{"formula": "isolated system of one neutral beryllium atom and one neutral cesium atom", "case": "state: lowest found, energy reference: free atoms", "xc": "scalar-relativistic ωB97M-V", "remark": "not checked against measurements", "interaction energy (0.125 Å apart) [eV]": 10000.2, "interaction energy (0.15 Å apart) [eV]": 7307.3, "interaction energy (0.2 Å apart) [eV]": 4293.5, "interaction energy (0.25 Å apart) [eV]": 2695.0, "interaction energy (0.3 Å apart) [eV]": 1784.2, "interaction energy (0.35 Å apart) [eV]": 1244.1}
{"formula": "β-Ga2O3", "sg": "C2/m", "case": "Si on Ga's site next to interstitial O, charge 0, spin 1/2, on the Ga site with 4 O at a mean 1.84 Å, about C1 symmetry, nucleus: Si with 5 O at 1.69 to 1.76 Å, part of the defect, 1.7 Å from the atom with the most spin", "xc": "r2SCAN on HSE06 geometries", "remark": "this charge is never the stable one", "net spin on the atom (in its Voronoi cell) [electrons]": -0.012}
{"formula": "decomposition of adsorbed SiCl₃CH₃ to adsorbed CH₃ and adsorbed SiCl₃ on the Cu(111) surface", "xc": "optB88-vdW//rev-vdW-DF2", "remark": "not checked against measurements", "reaction energy (each species adsorbed separately) [eV]": 0.60}
{"formula": "the gas-phase ion-pair formation e⁻ + TaH2Cl3 → TaH2Cl2⁺ + Cl⁻ + e⁻", "xc": "PBE0-D3(BJ)//ωB97X-D3(BJ)", "remark": "not checked against measurements", "thermochemical threshold energy at 0 K [eV]": 8.38}
{"formula": "the reaction O2* → 2 O* on Rh(111) precovered with 3.0 CH2CHCH2 per nm²", "case": "1.01 nm² cell", "xc": "rev-vdW-DF2", "remark": "not checked against measurements", "reaction energy (each species adsorbed separately) [eV]": -2.57}
{"formula": "amorphous SiO₂ film surface with an areal OH density of 4.1/nm²", "case": "bis(ethylcyclopentadienyl)ruthenium adsorbed on a full inhibitor layer of butanoic acid (bound by nPrCOOH + OH* → C4H7O2* + H2O; 3.4 per nm²), less one molecule per cell,, simulation cell cross-section 1.45 nm²", "xc": "r2SCAN+rVV10", "remark": "not checked against measurements; one patch of a glass that a learned potential made; the slab has a lower form", "molecular adsorption energy (negative if bound) [eV]": -0.81}
{"formula": "planar-constrained hexagonal h-GaN with 12.5% of the cations replaced by Mg and 12.5% by Ti", "case": "fully relaxed, single Ga₃₆Mg₆Ti₆N₄₈ SQS", "xc": "r2SCAN+rVV10", "mean Bader charge of Ga [e]": 1.70, "mean Bader charge of Ti [e]": 2.06, "mean Bader charge of Mg [e]": 1.71, "mean Bader charge of N [e]": -1.74}
{"formula": "4H-SiC", "sg": "P63mc", "case": "N on C's site next to O on C's site, in its lowest form at each charge", "xc": "DD-r2SCAN", "remark": "the pair may not be bound; not checked against measurements", "lowest principal value of the elastic dipole (positive if it expands the crystal) (charge +2, Fermi level at the valence band top) [eV]": -13.7, "middle principal value of the elastic dipole (positive if it expands the crystal) (charge +2, Fermi level at the valence band top) [eV]": -3.7, "highest principal value of the elastic dipole (positive if it expands the crystal) (charge +2, Fermi level at the valence band top) [eV]": 12.3}